Calculated properties

| Formula | Symmetry | Case | Method | Work function [eV] |
|---|---|---|---|---|
| NiAl2 | Immm | (100)-oriented surface, 7.8 Å thick film | PBEsol | 4.6 |
| Ca2Cu3Ga | P63/mmc | (10-10)-oriented surface, 4.6 Å thick film | HISS | 2.7 |